Relaxed structures from a DFT study of an O vacancy near the interface of SiO2 on the polar faces of 4H-SiC (model 3)

They can include metastable forms and reference structures, such as a clean host or a free molecule. Learned potentials proposed many of the starting structures, and made any amorphous part.

A periodic cell (C91H8O61Si119, charge +2), relaxed in r2SCAN:
279
Lattice="11.0972 0 0 -0.4268 11.089 0 -0.2774 0.1456 26.3739" pbc="T T T"
C 4.111 4.508 0.594
C 3.246 7.488 0.567
C 8.003 0.793 0.688
C 5.003 1.539 0.682
C 10.104 3.028 0.731
C 7.119 3.764 0.672
C 1.132 5.23 0.732
C 5.471 9.654 0.671
C 11.066 0.082 0.762
C 1.941 2.228 0.777
C 9.271 5.975 0.78
C 6.285 6.712 0.754
C 0.297 8.181 0.753
C 8.472 8.987 0.773
C 2.367 10.428 0.782
Si 3.716 2.781 1.243
Si 9.711 1.309 1.311
Si 6.706 2.044 1.322
Si 8.822 4.259 1.331
Si 5.834 4.988 1.309
Si 2.844 5.745 1.26
Si 7.999 7.205 1.337
Si 4.983 7.939 1.301
Si 1.993 8.655 1.333
Si 4.165 10.9 1.261
Si 0.688 3.531 1.359
Si -0.133 6.461 1.359
Si 10.184 9.425 1.389
Si 7.142 10.178 1.371
Si 1.625 0.565 1.658
C 9.704 1.287 3.205
C 6.702 2.029 3.195
C 3.699 2.771 3.158
C 0.721 3.511 3.232
C 8.831 4.247 3.213
C 5.838 4.985 3.189
C 2.863 5.739 3.164
C -0.12 6.47 3.236
C 7.993 7.226 3.216
C 4.984 7.947 3.187
C 2.013 8.683 3.22
C 7.14 10.166 3.229
C 4.134 10.896 3.171
C 10.148 9.437 3.256
C 1.585 0.553 3.417
Si 6.276 0.303 3.844
Si 8.41 2.525 3.849
Si 5.417 3.267 3.828
Si 2.437 4.015 3.834
Si 7.553 5.484 3.842
Si 4.562 6.221 3.832
Si 6.698 8.434 3.85
Si 3.331 1.06 3.893
Si 0.28 1.813 3.922
Si 10.54 4.751 3.869
Si 1.589 6.954 3.86
Si 9.7 7.7 3.875
Si 3.717 9.174 3.851
Si 0.739 9.882 3.941
Si 8.85 10.657 3.875
C 6.279 0.297 5.729
C 8.418 2.518 5.734
C 5.424 3.261 5.716
C 2.445 4.007 5.728
C 7.56 5.482 5.729
C 4.569 6.221 5.721
C 1.595 6.96 5.748
C 6.702 8.432 5.734
C 3.719 9.179 5.741
C 3.31 1.05 5.765
C 0.302 1.794 5.785
C 10.555 4.747 5.752
C 9.702 7.703 5.758
C 0.741 9.905 5.804
C 8.85 10.652 5.756
Si 1.593 0.557 6.411
Si 9.694 1.289 6.391
Si 6.704 2.026 6.355
Si 3.724 2.781 6.376
Si 0.741 3.522 6.393
Si 8.846 4.251 6.365
Si 5.849 4.99 6.354
Si 2.871 5.729 6.377
Si -0.111 6.473 6.391
Si 7.99 7.206 6.372
Si 4.995 7.94 6.372
Si 2.024 8.674 6.41
Si 10.125 9.419 6.416
Si 7.137 10.151 6.373
Si 4.153 10.896 6.386
C 6.707 2.02 8.23
C 3.72 2.774 8.249
C 8.859 4.251 8.238
C 5.85 4.988 8.233
C 8.002 7.206 8.248
C 1.593 0.556 8.295
C 9.704 1.282 8.258
C 0.749 3.516 8.274
C 2.87 5.728 8.262
C -0.102 6.479 8.275
C 4.996 7.936 8.255
C 2.023 8.678 8.293
C 10.133 9.422 8.299
C 7.144 10.143 8.254
C 4.149 10.893 8.26
Si 7.144 3.755 8.841
Si 10.977 0.059 8.936
Si 7.996 0.784 8.867
Si 4.991 1.538 8.877
Si 2.028 2.285 8.925
Si 10.134 3.006 8.882
Si 4.141 4.492 8.892
Si 1.169 5.242 8.918
Si 9.288 5.982 8.886
Si 6.296 6.715 8.872
Si 3.295 7.441 8.926
Si 0.318 8.198 8.949
Si 8.432 8.917 8.924
Si 5.432 9.659 8.888
Si 2.446 10.403 8.922
C 7.994 0.771 10.736
C 7.154 3.755 10.701
C 6.309 6.716 10.747
C 10.975 0.066 10.843
C 4.985 1.535 10.758
C 2.036 2.288 10.83
C 10.14 2.994 10.757
C 4.137 4.49 10.781
C 1.167 5.242 10.815
C 9.31 5.984 10.768
C 3.29 7.434 10.834
C 8.448 8.906 10.833
C 5.433 9.651 10.769
C 2.446 10.406 10.814
C 0.329 8.21 10.866
Si 6.713 2.022 11.289
Si 8.873 4.248 11.318
Si 5.867 4.986 11.312
Si 1.598 0.559 11.448
Si 9.659 1.294 11.432
Si 0.732 3.516 11.419
Si 8.016 7.16 11.441
Si 5.015 7.92 11.397
Si 7.146 10.138 11.388
Si 4.162 10.891 11.397
Si 3.752 2.781 11.472
Si 2.865 5.702 11.479
Si -0.094 6.48 11.469
Si 2.042 8.697 11.5
Si 10.144 9.437 11.518
C 6.712 2.001 13.099
C 8.905 4.258 13.142
C 5.854 4.989 13.127
C 1.604 0.591 13.332
C 0.706 3.52 13.301
C 5.024 7.886 13.272
C 7.137 10.112 13.26
C 4.185 10.884 13.281
C 9.61 1.301 13.359
C 2.864 5.678 13.439
C -0.064 6.491 13.388
C 8.024 7.114 13.368
C 2.078 8.722 13.44
C 3.788 2.786 13.451
C 10.157 9.461 13.48
Si 6.32 0.334 13.768
Si 6.738 8.357 13.847
Si 3.359 1.031 13.922
Si 0.236 1.796 13.852
Si 8.281 2.656 13.865
Si 5.643 3.304 13.895
Si 10.515 4.765 13.891
Si 7.534 5.27 13.887
Si 4.632 6.142 13.865
Si 2.386 3.917 14.048
Si 1.65 6.993 14.039
Si 9.713 7.686 14.022
Si 3.851 9.162 13.975
Si 8.78 10.657 13.989
Si 0.808 9.995 14.08
C 7.161 3.732 15.114
O 6.444 0.54 15.389
O 3.427 0.867 15.55
O 0.094 1.86 15.469
O 10.235 4.843 15.53
O 4.861 5.942 15.479
H 9.701 7.655 15.506
O 6.704 8.267 15.476
O 4.219 9.14 15.615
O 8.467 10.646 15.627
O 2.048 3.641 15.689
O 1.787 7.166 15.683
O 1.033 10.243 15.733
H 7.172 3.729 16.199
Si 7.116 11.071 16.425
Si 1.018 2.644 16.53
Si 5.548 8.743 16.502
Si 2.413 0.178 16.601
Si 10.542 4.889 17.109
Si 4.74 6.037 17.073
Si 1.902 6.735 17.233
O 6.301 9.953 17.296
O 7.953 1.193 17.41
O 1.707 1.446 17.362
O 0.004 3.425 17.53
O 3.213 5.847 17.517
O 5.232 7.524 17.523
O 0.622 5.864 17.553
O 5.575 4.851 17.786
O 2.775 10.567 17.823
O 9.351 5.505 18.037
O 1.884 7.863 18.403
Si 7.711 1.664 18.892
O 7.155 3.163 19.024
Si 5.821 4.087 19.175
Si 9.687 6.306 19.427
O 10.557 7.69 19.418
Si 2.679 10.516 19.427
O 4.589 3.127 19.61
O 6.728 0.647 19.706
O 9.154 1.556 19.675
Si 0.976 8.222 19.701
O 3.938 9.58 19.877
O 1.258 9.828 19.874
O 8.252 6.703 20.039
O 3.249 0.885 20.158
O 6.076 5.177 20.335
O 10.488 5.219 20.359
O 5.935 7.824 20.536
Si 4.015 2.169 20.783
Si 6.845 6.517 20.788
Si 4.821 8.879 21.024
O 1.403 7.584 21.147
Si 9.371 1.671 21.229
Si 6.381 0.512 21.267
O 5.287 1.603 21.676
O 9.575 3.14 21.75
O 3.097 3.023 21.795
Si 10.473 4.514 21.794
O 5.636 10.114 21.753
O 7.91 0.904 21.99
O 10.239 0.56 22.058
O 2.889 5.687 22.073
O 3.841 8.138 22.055
Si 2.508 7.253 22.277
O 0.81 4.101 22.371
O 7.168 6.316 22.369
Si 2.408 4.24 22.603
O 9.714 5.472 22.826
Si 8.594 11.108 22.998
O 8.342 9.551 23.093
Si 8.312 5.946 23.43
O 2.021 7.563 23.832
O 2.745 4.187 24.2
O 8.687 7.275 24.263
O 9 0.707 24.435
Si 7.931 8.661 24.415
O 7.818 4.878 24.51
O 5.307 4.132 24.601
O 6.34 8.513 24.578
O 5.99 11.051 24.646
O 7.174 2.404 24.653
O 3.891 9.143 24.69
O 4.098 6.415 24.752
Si 3.155 7.718 25.035
Si 3.943 4.83 25.106
Si 7.569 0.972 25.244
Si 6.777 3.865 25.199
Si 5.332 9.652 25.206
O 1.314 2.13 25.648
O 8.472 9.429 25.723
O 1.676 10.642 25.654
Si 0.849 0.581 25.773
H 4.738 1.689 25.956
H 9.856 3.205 26.007
H 0.798 5.356 26.007
H 6.02 6.843 26.035
H 0.001 8.319 26.029
H 9.031 6.125 26.066

A periodic cell (C91H8O61Si119, charge +1, net moment 1 μB), relaxed in r2SCAN:
279
Lattice="11.0972 0 0 -0.4268 11.089 0 -0.2774 0.1456 26.3739" pbc="T T T"
C 4.106 4.507 0.602
C 3.239 7.49 0.577
C 11.085 0.084 0.733
C 7.995 0.796 0.689
C 4.998 1.539 0.693
C 10.103 3.026 0.731
C 7.114 3.766 0.676
C 1.126 5.232 0.738
C 5.467 9.652 0.675
C 1.938 2.219 0.773
C 9.268 5.976 0.784
C 6.282 6.713 0.759
C 0.296 8.185 0.765
C 8.473 8.99 0.782
C 2.363 10.429 0.787
Si 3.691 2.77 1.246
Si 9.739 1.286 1.288
Si 6.699 2.04 1.323
Si 8.826 4.254 1.327
Si 5.827 4.988 1.311
Si 2.837 5.747 1.262
Si 7.999 7.21 1.337
Si 4.977 7.942 1.301
Si 1.991 8.674 1.344
Si 4.141 10.897 1.264
Si 0.698 3.517 1.35
Si -0.133 6.469 1.359
Si 10.194 9.46 1.377
Si 7.138 10.181 1.368
Si 1.593 0.56 1.593
C 9.7 1.287 3.2
C 6.699 2.029 3.2
C 3.7 2.772 3.166
C 0.719 3.511 3.234
C 8.83 4.246 3.214
C 5.836 4.985 3.193
C 2.86 5.738 3.17
C -0.123 6.47 3.24
C 7.991 7.225 3.219
C 4.981 7.947 3.191
C 2.01 8.679 3.234
C 7.137 10.167 3.231
C 4.135 10.896 3.179
C 10.144 9.436 3.257
C 1.584 0.551 3.387
Si 6.27 0.303 3.841
Si 8.413 2.519 3.841
Si 5.411 3.264 3.826
Si 2.433 4.011 3.83
Si 7.553 5.484 3.837
Si 4.558 6.221 3.83
Si 6.696 8.436 3.845
Si 3.713 9.177 3.85
Si 3.314 1.056 3.877
Si 0.287 1.802 3.903
Si 10.54 4.748 3.863
Si 1.586 6.955 3.86
Si 9.701 7.706 3.869
Si 0.739 9.895 3.928
Si 8.852 10.659 3.867
C 6.278 0.298 5.733
C 8.416 2.517 5.734
C 5.423 3.261 5.72
C 2.442 4.006 5.73
C 7.558 5.481 5.73
C 4.567 6.221 5.724
C 6.7 8.432 5.736
C 3.718 9.178 5.745
C 3.307 1.049 5.762
C 0.301 1.792 5.78
C 10.552 4.747 5.753
C 1.592 6.958 5.753
C 9.699 7.702 5.76
C 0.739 9.906 5.802
C 8.848 10.652 5.756
Si 1.59 0.556 6.401
Si 9.694 1.289 6.382
Si 6.703 2.026 6.351
Si 3.721 2.777 6.369
Si 0.738 3.519 6.385
Si 8.845 4.249 6.359
Si 5.847 4.989 6.35
Si 2.867 5.727 6.373
Si -0.114 6.472 6.386
Si 7.989 7.206 6.366
Si 4.993 7.941 6.368
Si 2.02 8.675 6.403
Si 10.124 9.42 6.407
Si 7.136 10.152 6.367
Si 4.15 10.898 6.379
C 6.706 2.02 8.232
C 3.718 2.773 8.249
C 8.857 4.25 8.238
C 5.849 4.988 8.235
C 7.999 7.205 8.249
C 1.59 0.555 8.294
C 9.702 1.282 8.257
C 0.747 3.515 8.273
C 2.868 5.727 8.264
C -0.105 6.478 8.276
C 4.995 7.936 8.256
C 2.02 8.678 8.293
C 10.131 9.422 8.298
C 7.142 10.142 8.254
C 4.147 10.893 8.261
Si 7.142 3.754 8.837
Si 10.976 0.059 8.93
Si 7.995 0.784 8.863
Si 4.989 1.537 8.872
Si 2.026 2.284 8.919
Si 10.133 3.005 8.876
Si 4.139 4.491 8.887
Si 1.166 5.241 8.913
Si 9.286 5.981 8.882
Si 6.294 6.715 8.868
Si 3.292 7.441 8.921
Si 0.316 8.198 8.944
Si 8.43 8.917 8.918
Si 5.43 9.659 8.883
Si 2.443 10.403 8.917
C 7.992 0.77 10.735
C 7.152 3.755 10.701
C 6.307 6.716 10.748
C 10.973 0.065 10.843
C 4.983 1.534 10.758
C 2.034 2.288 10.829
C 10.138 2.993 10.757
C 4.136 4.49 10.781
C 1.165 5.241 10.814
C 9.307 5.983 10.768
C 3.288 7.434 10.834
C 8.446 8.905 10.833
C 5.431 9.65 10.769
C 2.443 10.406 10.813
C 0.327 8.21 10.865
Si 6.712 2.022 11.286
Si 8.871 4.247 11.315
Si 5.865 4.985 11.308
Si 1.596 0.559 11.444
Si 9.657 1.293 11.428
Si 0.729 3.515 11.416
Si 8.014 7.16 11.437
Si 5.013 7.92 11.393
Si 7.144 10.138 11.384
Si 4.16 10.89 11.393
Si 3.75 2.78 11.468
Si 2.862 5.702 11.475
Si -0.096 6.479 11.465
Si 2.04 8.697 11.496
Si 10.142 9.437 11.515
C 6.71 2 13.098
C 8.903 4.257 13.141
C 5.852 4.988 13.126
C 1.602 0.59 13.332
C 0.704 3.519 13.3
C 5.022 7.885 13.271
C 7.135 10.112 13.259
C 4.183 10.883 13.281
C 9.608 1.301 13.358
C 2.862 5.677 13.438
C -0.066 6.49 13.387
C 8.022 7.113 13.367
C 2.076 8.722 13.439
C 3.786 2.785 13.451
C 10.155 9.461 13.481
Si 6.317 0.333 13.766
Si 0.234 1.795 13.85
Si 6.736 8.356 13.844
Si 3.357 1.03 13.921
Si 8.279 2.655 13.863
Si 5.641 3.303 13.893
Si 10.512 4.764 13.889
Si 7.531 5.269 13.884
Si 4.629 6.141 13.862
Si 2.384 3.916 14.046
Si 1.648 6.993 14.037
Si 9.711 7.686 14.02
Si 3.849 9.161 13.972
Si 8.778 10.656 13.988
Si 0.807 9.995 14.079
C 7.159 3.731 15.113
O 6.44 0.539 15.389
O 3.426 0.866 15.55
O 0.092 1.859 15.468
O 10.232 4.841 15.53
O 4.858 5.941 15.478
H 9.698 7.653 15.504
O 6.703 8.264 15.474
O 4.217 9.138 15.614
O 8.464 10.647 15.627
O 2.046 3.639 15.688
O 1.784 7.168 15.682
O 1.033 10.243 15.734
H 7.167 3.728 16.198
Si 7.112 11.07 16.425
Si 1.015 2.644 16.528
Si 5.545 8.74 16.5
Si 2.414 0.178 16.602
Si 10.539 4.888 17.109
Si 4.737 6.034 17.072
Si 1.898 6.736 17.232
O 6.298 9.95 17.294
O 7.946 1.188 17.415
O 1.705 1.446 17.36
O 0.001 3.424 17.528
O 3.209 5.848 17.514
O 0.621 5.861 17.549
O 5.231 7.521 17.52
O 5.565 4.845 17.784
O 2.776 10.57 17.825
O 9.35 5.506 18.037
O 1.879 7.862 18.401
Si 7.704 1.66 18.899
O 7.147 3.161 19.017
Si 5.814 4.085 19.177
Si 9.684 6.305 19.432
O 10.557 7.688 19.415
Si 2.679 10.515 19.432
O 4.584 3.125 19.615
O 6.72 0.647 19.714
O 9.146 1.561 19.677
Si 0.975 8.222 19.705
O 3.933 9.572 19.878
O 1.255 9.829 19.866
O 8.246 6.705 20.034
O 3.252 0.884 20.159
O 6.072 5.181 20.326
O 10.484 5.218 20.36
O 5.933 7.826 20.536
Si 4.013 2.168 20.794
Si 6.843 6.518 20.791
Si 4.817 8.876 21.031
O 1.403 7.585 21.146
Si 9.354 1.673 21.237
Si 6.387 0.513 21.282
O 5.288 1.605 21.68
O 9.55 3.15 21.742
O 3.092 3.025 21.796
Si 10.463 4.512 21.8
O 5.628 10.114 21.754
O 7.912 0.902 21.991
O 10.241 0.573 22.051
O 2.871 5.683 22.075
O 3.837 8.127 22.052
Si 2.499 7.251 22.29
O 0.8 4.093 22.368
O 7.165 6.306 22.366
Si 2.397 4.235 22.617
O 9.71 5.482 22.822
Si 8.627 11.117 23.025
O 8.356 9.561 23.099
Si 8.306 5.944 23.438
O 2.005 7.568 23.834
O 2.737 4.185 24.206
O 8.673 7.278 24.261
O 8.954 0.733 24.438
Si 7.927 8.671 24.419
O 7.82 4.865 24.506
O 5.301 4.167 24.599
O 6.334 8.522 24.566
O 5.957 11.055 24.645
O 7.12 2.405 24.653
O 3.885 9.137 24.684
O 4.07 6.42 24.754
Si 3.93 4.837 25.12
Si 3.135 7.728 25.05
Si 6.762 3.87 25.206
Si 5.319 9.652 25.211
Si 7.532 0.978 25.25
Si 0.75 0.505 25.518
O 1.342 2.06 25.714
O 8.46 9.431 25.728
O 1.666 10.611 25.724
H 4.721 1.685 25.967
H 9.868 3.201 26.007
H 0.794 5.361 26.013
H 6.014 6.843 26.039
H 0.016 8.334 26.041
H 9.033 6.127 26.071

A periodic cell (C91H8O61Si119), relaxed in r2SCAN:
279
Lattice="11.0972 0 0 -0.4268 11.089 0 -0.2774 0.1456 26.3739" pbc="T T T"
C 4.098 4.509 0.589
C 3.251 7.5 0.562
C 5.49 9.657 0.645
C 7.991 0.808 0.68
C 4.996 1.543 0.669
C 1.912 2.197 0.717
C 10.094 3.026 0.726
C 7.107 3.779 0.672
C 1.125 5.236 0.73
C 6.289 6.723 0.745
C 2.35 10.422 0.747
C 11.076 0.067 0.752
C 9.267 5.981 0.789
C 0.292 8.184 0.781
C 8.477 8.993 0.844
Si 3.677 2.763 1.205
Si 2.839 5.753 1.244
Si 4.144 10.894 1.216
Si 9.73 1.279 1.28
Si 6.7 2.044 1.304
Si 0.693 3.511 1.321
Si 8.819 4.256 1.319
Si 5.823 4.995 1.294
Si 8.001 7.215 1.346
Si 4.99 7.957 1.28
Si 1.994 8.673 1.332
Si -0.135 6.468 1.359
Si 10.195 9.459 1.416
Si 7.141 10.2 1.367
Si 1.583 0.553 1.566
C 3.694 2.771 3.141
C 9.701 1.288 3.2
C 6.697 2.034 3.191
C 0.722 3.509 3.215
C 8.829 4.247 3.212
C 5.835 4.992 3.184
C 2.862 5.742 3.16
C -0.121 6.469 3.243
C 7.992 7.224 3.229
C 4.987 7.952 3.18
C 2.016 8.681 3.228
C 7.138 10.173 3.236
C 4.135 10.896 3.152
C 10.154 9.435 3.287
C 1.591 0.551 3.369
Si 6.269 0.307 3.829
Si 8.413 2.519 3.833
Si 5.409 3.266 3.806
Si 2.435 4.011 3.811
Si 7.553 5.484 3.834
Si 4.561 6.227 3.817
Si 6.699 8.441 3.842
Si 3.718 9.18 3.835
Si 3.317 1.055 3.855
Si 0.291 1.799 3.889
Si 10.543 4.745 3.853
Si 1.589 6.957 3.852
Si 9.704 7.704 3.876
Si 0.749 9.899 3.928
Si 8.854 10.662 3.87
C 6.28 0.301 5.727
C 8.419 2.518 5.732
C 5.424 3.264 5.709
C 2.447 4.008 5.72
C 10.557 4.745 5.748
C 7.562 5.481 5.73
C 4.571 6.225 5.718
C 1.597 6.96 5.75
C 6.705 8.434 5.737
C 3.724 9.181 5.738
C 3.313 1.051 5.75
C 0.307 1.792 5.773
C 9.704 7.7 5.766
C 0.748 9.909 5.805
C 8.851 10.654 5.761
Si 6.706 2.028 6.343
Si 5.85 4.99 6.343
Si 1.598 0.559 6.395
Si 9.699 1.291 6.378
Si 3.726 2.778 6.358
Si 0.744 3.519 6.377
Si 8.849 4.249 6.354
Si 2.873 5.728 6.365
Si -0.108 6.471 6.383
Si 7.993 7.206 6.365
Si 4.998 7.944 6.363
Si 2.028 8.677 6.4
Si 10.13 9.421 6.406
Si 7.139 10.155 6.365
Si 4.154 10.9 6.372
C 6.712 2.021 8.228
C 3.725 2.774 8.244
C 8.864 4.251 8.237
C 5.855 4.988 8.232
C 1.599 0.557 8.293
C 9.709 1.284 8.256
C 0.754 3.516 8.269
C 2.875 5.727 8.26
C -0.096 6.478 8.275
C 8.006 7.207 8.251
C 5.001 7.937 8.255
C 2.029 8.678 8.293
C 10.138 9.423 8.299
C 7.148 10.144 8.255
C 4.154 10.895 8.258
Si 7.149 3.755 8.835
Si 10.984 0.061 8.929
Si 8.001 0.785 8.862
Si 4.997 1.538 8.87
Si 2.034 2.285 8.916
Si 10.14 3.006 8.874
Si 4.146 4.491 8.884
Si 1.175 5.241 8.911
Si 9.293 5.982 8.881
Si 6.3 6.715 8.867
Si 3.3 7.441 8.92
Si 0.324 8.199 8.944
Si 8.436 8.92 8.919
Si 5.437 9.66 8.884
Si 2.452 10.405 8.917
C 8.001 0.771 10.737
C 7.16 3.755 10.7
C 6.316 6.716 10.747
C -0.114 0.066 10.843
C 4.993 1.535 10.758
C 2.043 2.289 10.827
C 10.147 2.994 10.756
C 4.145 4.49 10.78
C 1.176 5.242 10.814
C 9.317 5.985 10.768
C 3.298 7.434 10.834
C 8.454 8.908 10.836
C 5.442 9.651 10.773
C 2.456 10.407 10.816
C 0.337 8.211 10.867
Si 6.721 2.022 11.29
Si 8.88 4.248 11.315
Si 5.874 4.986 11.309
Si 1.607 0.56 11.444
Si 9.667 1.294 11.43
Si 0.739 3.516 11.416
Si 8.023 7.161 11.438
Si 5.023 7.919 11.398
Si 7.153 10.14 11.395
Si 4.174 10.892 11.402
Si 3.76 2.78 11.469
Si 2.873 5.702 11.478
Si -0.085 6.48 11.468
Si 2.051 8.698 11.499
Si 10.151 9.439 11.519
C 6.721 2 13.101
C 8.913 4.258 13.139
C 5.864 4.988 13.126
C 1.614 0.59 13.329
C 0.714 3.519 13.298
C 5.035 7.882 13.275
C 7.146 10.114 13.273
C 4.203 10.887 13.292
C 9.618 1.301 13.359
C 2.875 5.676 13.441
C -0.053 6.49 13.39
C 8.035 7.114 13.366
C 2.09 8.723 13.439
C 3.798 2.785 13.451
C 10.165 9.463 13.485
Si 6.338 0.34 13.799
Si 0.246 1.796 13.849
Si 3.369 1.029 13.925
Si 8.29 2.657 13.866
Si 5.654 3.304 13.896
Si 10.522 4.763 13.894
Si 7.543 5.269 13.887
Si 4.643 6.137 13.875
Si 6.749 8.355 13.852
Si 2.394 3.915 14.048
Si 1.663 6.994 14.044
Si 9.723 7.686 14.022
Si 3.865 9.162 13.979
Si 8.788 10.66 14.007
Si 0.818 9.995 14.079
C 7.172 3.732 15.116
O 6.493 0.576 15.418
O 3.438 0.858 15.55
O 0.103 1.857 15.464
O 10.232 4.832 15.528
O 4.88 5.919 15.486
H 9.708 7.653 15.505
O 6.719 8.249 15.478
O 4.241 9.139 15.614
O 8.482 10.662 15.644
O 2.057 3.632 15.684
O 1.811 7.174 15.684
O 1.041 10.242 15.727
H 7.181 3.725 16.201
Si 1.024 2.638 16.532
Si 5.566 8.734 16.508
Si 7.147 11.094 16.483
Si 2.426 0.169 16.606
Si 10.543 4.879 17.113
Si 4.762 6.012 17.089
Si 1.916 6.727 17.236
O 6.314 9.943 17.293
O 1.718 1.44 17.353
O 8.005 1.145 17.531
O 0.009 3.416 17.523
O 0.638 5.847 17.519
O 3.226 5.834 17.507
O 5.245 7.509 17.516
O 5.586 4.831 17.811
O 2.778 10.545 17.817
O 9.36 5.499 18.035
O 1.89 7.842 18.41
Si 7.733 1.618 19.034
O 7.168 3.14 19.047
Si 5.843 4.062 19.214
O 10.567 7.65 19.41
Si 2.658 10.524 19.431
Si 9.675 6.279 19.451
O 4.59 3.13 19.647
Si 0.97 8.216 19.704
O 6.639 0.651 19.753
O 1.229 9.825 19.836
O 9.116 1.505 19.889
O 3.904 9.594 19.909
O 8.234 6.715 20.012
O 3.172 0.916 20.102
O 6.084 5.189 20.346
O 10.442 5.18 20.38
O 5.923 7.846 20.505
Si 3.963 2.158 20.794
Si 6.836 6.547 20.788
Si 4.828 8.909 21.044
O 1.401 7.61 21.154
Si 6.384 0.558 21.363
Si 9.179 1.634 21.505
O 5.147 1.537 21.719
O 3.018 3.034 21.767
O 9.416 3.188 21.846
Si 10.384 4.476 21.834
O 5.627 10.12 21.787
O 3.855 8.101 22.039
O 7.739 1.106 22.067
O 2.818 5.68 22.089
O 10.347 0.774 22.247
Si 2.502 7.259 22.286
O 0.737 4.084 22.405
O 7.171 6.393 22.367
Si 2.334 4.226 22.613
O 9.7 5.535 22.829
Si 8.305 6.013 23.444
O 9.01 9.717 23.398
Si 9.727 11.163 23.708
O 2.032 7.609 23.836
O 2.71 4.179 24.204
O 8.726 7.314 24.285
Si 8.158 8.792 24.428
O 7.769 4.96 24.521
O 6.539 8.696 24.464
O 9.054 0.895 24.561
O 5.28 4.15 24.596
O 7.15 2.466 24.651
O 4.079 6.41 24.743
O 4.003 9.104 24.655
O 5.957 11.146 24.657
Si 3.179 7.742 25.032
Si 3.913 4.83 25.099
Si 7.58 1.031 25.206
Si 6.757 3.908 25.193
Si 5.422 9.69 25.16
Si 0.664 0.415 25.488
O 1.28 1.98 25.671
O 1.607 10.551 25.691
O 8.563 9.444 25.838
H 4.742 1.691 25.944
H 9.844 3.191 26.001
H 0.79 5.376 26.005
H 6.045 6.866 26.023
H 9.023 6.14 26.075
H 0 8.34 26.058
